DFT results

Si, Y_i, charge 0, spin 3/2, about Td symmetry, nucleus: Si with 4 Si at 2.30 to 2.50 Å and 1 Y at 2.57 Å, 2.57 Å from the atom with the most spin, mean of 4 alike / PBEsol on HSE06 geometries (remark: the ground state is unsure; probably depends on the cell's size) / spin density integrated over the atom's Voronoi cell: 0.060 electrons
ferroelectric orthorhombic HfO2, O_i, charge -1, spin 1/2, about C1 symmetry, nucleus: Hf with 7 O at 2.05 to 2.21 Å, 2.07 Å from the atom with the most spin / PBEsol on HSE06 geometries (remark: this charge is never the stable one; the electron may be partly the host's own) / spin density integrated over the atom's Voronoi cell: -0.006 electrons
4H-SiC, Cr_Si, 4H polytype, charge -2, spin 2, on the quasi-cubic site of Si, about C3v symmetry, nucleus: Si with 4 C at 1.83 to 1.91 Å, 3.07 Å from the atom with the most spin, mean of 3 alike / PBEsol on HSE06 geometries / spin density integrated over the atom's Voronoi cell: 0.011 electrons
alpha-quartz SiO2 in P3221, No. 154, (B_Si–P_Si) defect complex, charge +1, spin 1/2, about C1 symmetry, nucleus: P with 4 O at 1.51 to 1.54 Å, part of the defect, 3.87 Å from the atom with the most spin / DD-PBE0 on HSE06 geometries / spin density integrated over the atom's Voronoi cell: 0.000 electrons
HfZrO4 in Pc, No. 7, Ga_Hf, polar orthorhombic phase, Hf and Zr in alternate (001) planes, charge 0, spin 1/2, about C1 symmetry, nucleus: Hf with 7 O at 2.03 to 2.28 Å, 3.77 Å from the atom with the most spin / PBEsol on HSE06 geometries (remark: a lower, rearranged state exists) / spin density integrated over the atom's Voronoi cell: -0.001 electrons
β-Si3N4 in P63/m, No. 176, (Si_N–V_N) defect complex, charge -1, spin 1/2, on the N site with 3 Si at a mean 1.74 Å and the N site with 3 Si at a mean 1.74 Å, about C1 symmetry, nucleus: Si with 2 N at 1.77 Å and 2 Si at 2.17 to 2.48 Å, 3.1 Å from the atom with the most spin / PBEsol on HSE06 geometries (remark: this charge is never the stable one) / spin density integrated over the atom's Voronoi cell: 0.073 electrons
zinc-blende SiGe, C_i, an ordered alloy, charge +1, spin 1/2, about C2v symmetry, nucleus: Si with 1 C at 1.84 Å and 3 Ge at 2.38 to 2.52 Å, 1.84 Å from the atom with the most spin, mean of 2 alike / r²SCAN on HSE06 geometries (remark: sensitive to the k-mesh) / spin density integrated over the atom's Voronoi cell: 0.004 electrons